First-principles data

AgAuZrHf (space group P4mm, No. 99) was studied in PET-OMAD-S (machine-learned potential) (remark: without LO-TO splitting), where its highest optical phonon frequency at Γ equals 191 1/cm. Within PET-OMAD-S+D3(BJ) (machine-learned potential), Ca$_{6}$LiNa$_{2}$N$_{3}$Te$_{3}$ (space group C2/m, No. 12) is found to have a K$_{0}$ of 59 GPa. La substituting for Hf in Co2HfSi2 (space group I4/mmm) (1 in 5) was studied in SevenNet-l3i5 (machine-learned potential), where its ΔE$_{sub}$ equals 0.6 eV. Within PET-OMAD-S (machine-learned potential), a neutral Ba interstitial (Ba$_\text{i}$) in Pt$_{3}$IrBa$_{2}$Ge$_{4}$ (space group P$\bar{4}$m2, No. 115) (30-atom supercell, referenced to the pure elements) is found to have a formation energy E$_{f}$ of 3.9 eV. BiAgSr$_{2}$ (space group Fm$\bar{3}$m, No. 225) was studied in PBEsol+D3(BJ), where its V/N equals 29 Å3/atom. Within PET-OMat-S (machine-learned potential), V$_{4}$TaS$_{8}$ (space group C2/m, No. 12) (remark: doubtful: it relaxed to a cell whose proportions differ from the given one's by over 8%) is found to have a V/N of 17 Å3/atom. Within vdW-DF3-opt1, Al$_{5}$InN$_{5}$As (space group P3m1, No. 156) is found to have a N(E) within ~0.4 eV of E$_{F}$ of 0.110 states/eV per atom. the (11$\bar{2}$0) FeZrSb surface (space group P6$_{3}$mc, No. 186) (slab thickness = 8.6 Å) was studied in hybrid DFT (HSE06) (remark: doubtful: it includes the strain energy of another functional's geometry), where its specific surface energy equals 1.2 J m-2. Within PET-OMat-S (machine-learned potential), a (11$\bar{2}$0)-oriented surface of manganese selenide (MnSe) (space group P6$_{3}$/mmc, No. 194) (slab thickness = 3.8 Å) (remark: not the ground state) is found to have a specific surface energy of 0.2 J m-2. Within DFT (r2SCAN), Na substituting for Pb (site 4 of 4) in Pb4Sn3Se2Te5 (space group Cm) (1 in 12) is found to have a lattice constant a of 7.737 Å, a b-axis length of 4.481 Å, a unit-cell parameter c of 25.93 Å, a mean distance between the dopant and its 6 nearest neighbours of 3.233 Å and a per-atom volume change ΔV/V$_{0}$ of -0.737 %. Te incorporated on the As sublattice (TeAs) in SnCdGePAs (space group P1, No. 1) (1-in-7 replacement) was studied in hybrid DFT (HSE06), where its N(E) within ~0.4 eV of E$_{F}$ equals 0.114 states/eV per atom. GaVHf (space group P4/nmm, No. 129) was studied in PET-MAD-S 1.6 (machine-learned potential), where its V/N equals 17 Å3/atom. Within r2SCAN+D3(BJ)-ATM+SOC, the (100) TiCsSeS$_{2}$ surface (space group P$\bar{1}$, No. 2) (slab thickness = 21.5 Å) (remark: doubtful: it includes the strain energy of another functional's geometry) is found to have a specific surface energy of 0.3 J m-2. In incorporated on the Sn sublattice (InSn) in SnZr$_{3}$ (space group Pm$\bar{3}$m, No. 221) (1-in-8 replacement) was studied in hybrid DFT (HSE06), where its ΔE$_{sub}$ equals 0.5 eV. GaGeO3 (space group P-31m) was studied in DFT (PBEsol), where its K$_{0}$ equals 126 GPa. Within rev-vdW-DF2, a sheet of In3GaSe2S2 (space group Pm) (1 layer) (remark: doubtful) is found to have a VBM depth below vacuum of 6.4 eV.